Calculated properties

monoclinic Cu2GeS3
functional: DFT (r2SCAN)
total magnetic moment per atom: 0.00 μB/atom

Y2ZrGeSe6 [P-1]
functional: r2SCAN+rVV10
total magnetic moment per atom: 0.00 μB/atom

trigonal BiRuTcO6 [P-31c]
functional: DFT (r2SCAN)
total magnetic moment per atom: 0.00 μB/atom

tetragonal MoSe4 [P4/mmm]
functional: r2SCAN+rVV10
total magnetic moment per atom: 0.00 μB/atom

triclinic Fe4Mo2O9 [P-1]
functional: r2SCANh
remark: the magnetic order is undecided
total magnetic moment per atom: 0.07 μB/atom

tetragonal K2SrTc2O5F2 [I4/mmm]
functional: hybrid DFT (HSE06)
total magnetic moment per atom: 0.00 μB/atom

trigonal LiZn2ScS4 [P3m1]
functional: DFT (r2SCAN)
total magnetic moment per atom: 0.00 μB/atom

trigonal MgMnZr2O5N [P31m]
functional: r2SCAN+U
remark: the magnetic order is undecided
total magnetic moment per atom: 0.13 μB/atom